Calculated properties

InN (indium mononitride), potassium in an interstitial position by r2SCAN -> Bader charge of the K atom in charge state +1 0.61 e